First-principles data

LiC(101)/Sc2Si2O7(110) interface / r2SCAN+rVV10 with HSE06 band edges / valence offset (film less substrate): 1.36 eV / conduction offset (film less substrate): -0.39 eV
Nd2O2Te(103) deposited on AlInAs2(100) [zincblende (110)] / r2SCAN+rVV10 / work of separation: 0.94 J/m² / shortest distance across: 1.82 Å / interface dipole: -1.73 eV
TiIr3/Si(110) / r²SCAN / interface energy: 0.08 J/m²
Zr3GeO8(101) deposited on WC(11-20) / r2SCAN+rVV10 (remark: an idealized interface; this method failed its lab check) / inverse interface capacitance with relaxed ions: 0.3 m²/F / added equivalent oxide thickness with relaxed ions: 0.1 Å